{"formula": "interstitial Nb in amorphous Zr41Si11N48", "case": "inserted into the largest voids, then relaxed, average over sites", "xc": "PBEsol on r²SCAN geometries", "remark": "the same calculation in r2SCAN missed its lab check; a learned potential made the glass; an estimate, as the glass settled further at some sites; some hops end in hardly any well; the glass settled further at some sites; single hops understate the barrier to diffusion", "saddle-point energy of the lowest-barrier hop relative to bulk Nb [eV]": 0.98}
{"formula": "an extra Li atom in amorphous TaC", "case": "relaxed from the largest voids, mean over sites", "xc": "PBEsol on r²SCAN geometries", "remark": "the same calculation in r2SCAN missed its lab check; a learned potential made the glass; the glass settled further at some sites; an estimate, as the glass settled further at some sites; single hops understate the barrier to diffusion", "saddle-point energy of the lowest-barrier hop relative to bulk Li [eV]": 0.58}
{"formula": "interstitial Re in amorphous W2C", "case": "inserted into the largest voids, then relaxed, average over sites", "xc": "RPBE on r²SCAN geometries", "remark": "the same calculation in r2SCAN missed its lab check; a learned potential made the glass; an estimate, as the glass settled further at some sites; the glass settled further at some sites; other atoms move most in some hops; single hops understate the barrier to diffusion", "saddle-point energy of the lowest-barrier hop relative to bulk Re [eV]": 2.78}
{"formula": "interstitial In in amorphous Ru80P20", "case": "inserted into the largest voids, then relaxed, average over sites", "xc": "r²SCAN", "remark": "not checked against measurements; a learned potential made the glass; other atoms move most in some hops", "saddle-point energy of the lowest-barrier hop relative to bulk In [eV]": 2.79}
{"formula": "interstitial Sn in amorphous W2C", "case": "inserted into the largest voids, then relaxed, average over sites", "xc": "r²SCAN", "remark": "this method missed its lab check; a learned potential made the glass; an estimate, as the glass settled further at some sites; single hops understate the barrier to diffusion", "saddle-point energy of the lowest-barrier hop relative to bulk Sn [eV]": 5.62}
{"formula": "interstitial Y in amorphous W39Si23N38", "case": "inserted into the largest voids, then relaxed, average over sites", "xc": "PBEsol on r²SCAN geometries", "remark": "the same calculation in r2SCAN missed its lab check; a learned potential made the glass; an estimate, as the glass settled further at some sites; a lower path may be missing; the glass settled further at some sites; single hops understate the barrier to diffusion", "saddle-point energy of the lowest-barrier hop relative to bulk Y [eV]": 0.04}
{"formula": "interstitial Hf in amorphous W36Si14N50", "case": "inserted into the largest voids, then relaxed, average over sites", "xc": "r²SCAN", "remark": "this method missed its lab check; a learned potential made the glass; an estimate, as the glass settled further at some sites; single hops understate the barrier to diffusion", "saddle-point energy of the lowest-barrier hop relative to bulk Hf [eV]": -0.12}
{"formula": "interstitial Sn in amorphous Ir45Ta55", "case": "inserted into the largest voids, then relaxed, average over sites", "xc": "PBEsol on r²SCAN geometries", "remark": "not checked against measurements; a learned potential made the glass; other atoms move most in some hops", "saddle-point energy of the lowest-barrier hop relative to bulk Sn [eV]": 2.19}
{"formula": "interstitial In in amorphous WN", "case": "inserted into the largest voids, then relaxed, average over sites", "xc": "PBEsol on r²SCAN geometries", "remark": "the same calculation in r2SCAN missed its lab check; a learned potential made the glass; the glass settled further at some sites; an estimate, as the glass settled further at some sites; other atoms move most in some hops; single hops understate the barrier to diffusion", "saddle-point energy of the lowest-barrier hop relative to bulk In [eV]": 3.80}
{"formula": "an extra Sn atom in amorphous W64B20N16", "case": "relaxed from the largest voids, mean over sites", "xc": "RPBE on r²SCAN geometries", "remark": "the same calculation in r2SCAN missed its lab check; a learned potential made the glass; an estimate, as the glass settled further at some sites; a lower path may be missing; other atoms move most in some hops; single hops understate the barrier to diffusion", "saddle-point energy of the lowest-barrier hop relative to bulk Sn [eV]": 5.04}
{"formula": "an extra Ta atom in amorphous TaN", "case": "relaxed from the largest voids, mean over sites", "xc": "RPBE on r²SCAN geometries", "remark": "the same calculation in r2SCAN missed its lab check; a learned potential made the glass; other atoms move most in some hops; an estimate, as the glass settled further at some sites; single hops understate the barrier to diffusion", "saddle-point energy of the lowest-barrier hop relative to bulk Ta [eV]": 2.33}
{"formula": "interstitial Hf in amorphous W39Si23N38", "case": "inserted into the largest voids, then relaxed, average over sites", "xc": "r²SCAN", "remark": "this method missed its lab check; a learned potential made the glass; the glass settled further at some sites; other atoms move most in some hops; some hops don't start from their lowest state; an estimate, as the glass settled further at some sites; single hops understate the barrier to diffusion", "saddle-point energy of the lowest-barrier hop relative to bulk Hf [eV]": -0.05}
{"formula": "interstitial Zn in amorphous Ta36Si14N50", "case": "inserted into the largest voids, then relaxed, average over sites", "xc": "RPBE on r²SCAN geometries", "remark": "the same calculation in r2SCAN missed its lab check; a learned potential made the glass; other atoms move most in some hops; the glass settled further at some sites; a lower path may be missing; an estimate, as the glass settled further at some sites; single hops understate the barrier to diffusion", "saddle-point energy of the lowest-barrier hop relative to bulk Zn [eV]": 2.29}
{"formula": "interstitial Mg in amorphous Ta4N5", "case": "inserted into the largest voids, then relaxed, average over sites", "xc": "r²SCAN", "remark": "this method missed its lab check; a learned potential made the glass; the glass settled further at some sites; an estimate, as the glass settled further at some sites; other atoms move most in some hops; single hops understate the barrier to diffusion", "saddle-point energy of the lowest-barrier hop relative to bulk Mg [eV]": 1.06}
{"formula": "interstitial Re in amorphous Ru46W28N26", "case": "inserted into the largest voids, then relaxed, average over sites", "xc": "r²SCAN", "remark": "this method missed its lab check; a learned potential made the glass; an estimate, as the glass settled further at some sites; single hops understate the barrier to diffusion", "saddle-point energy of the lowest-barrier hop relative to bulk Re [eV]": 2.48}